Task: estimate the harmonic transition-state theory on r2SCAN+rVV10//rev-vdW-DF2 result for the reaction AlH3(N(CH3)3)* → AlH2(N(CH3)3)* + H* on Mo(110) precovered with 14.3 Al per nm² (1.12 nm² cell) (remark: the same calculation in rev-vdW-DF2 missed its lab check on clean surfaces' barriers; may be too fast, as any rise to the separated fragments isn't counted).
Answer: log10 of the forward rate constant in s⁻¹ (200 °C) 8.2, log10 of the forward rate constant in s⁻¹ (300 °C) 9.1, log10 of the forward rate constant in s⁻¹ (400 °C) 9.7 and log10 of the reaction probability per collision from the gas (300 °C) 0.0

Q: What does rev-vdW-DF2//r2SCAN+rVV10 give for the reaction Zr* + 4 F* + 4 CH3COOH(g) → Zr vacancy + Zr(CH3COO)4(g) + 4 HF(g) at a top Zr atom (originally bonded to 6 F) on β-ZrF4(100) (1.54 nm² cell) (remark: r2SCAN+rVV10 missed its lab check on which materials etch)?
A: The overall reaction energy per atom removed is 3.22 eV.

Q: What does DFT-PBEsol give for Al substituting for Ru at the coincidence interface of RuAl(110) with Si-terminated 3C-SiC(111) (one antisite atom per 1.64 nm², matched at 13:20 surface cells, rotated by 16.1°, SiC strained by 0.8% and -1.3%) (remark: the same calculation in r2SCAN missed its lab check; an idealized interface, with no sites tried inside the SiC; includes a transfer of charge that parted faces wouldn't have)?
A: The Rice-Wang change in the work of separation per antisite atom (negative if embrittling) (antisite atom on the SiC fracture surface) is -0.48 eV.

Q: What does HISS give for a nickel atom occupying a tin lattice site in cassiterite (SnO$_2$) (spin-polarized, total moment 1 μB at charge state +1 and 0 μB at charge state 0) (remark: this method missed its lab check)?
A: The transition level above valence band (+1/0) is 1.04 eV and the transition level below conduction band (+1/0) is 3.01 eV.